DFT results

## Ba2Pt6AlP (R-3m), (11-20) surface, 13.1 Å film
WC results
density of electronic states g(E) within roughly 0.2 eV on either side of the Fermi level: 0.474 states/eV per atom